Simulation summary

compound, space group, case, functional, remark, result
Yb2CdS4, "I4_1/amd, No. 141", -, HISS, -, DOS within ~0.4 eV of E_F 0.540 states/eV per atom
WPd6Zn, "P4/mmm, No. 123", "neutral point defect W_Zn, supercell size: 32 atoms, reference: pure elements", HSE, doubtful: it includes the strain energy of another functional's geometry, E_f 3.6 eV
InNiGe, F-43m, "(110) surface, 10.4 Å film", vdW-DF3-opt2, -, vacuum work function 4.7 eV
Ge2PtS2Te2, -, "neutral point defect V_Pt in a sheet, cell size N_atoms = 35", HISS, -, electron affinity 5.3 eV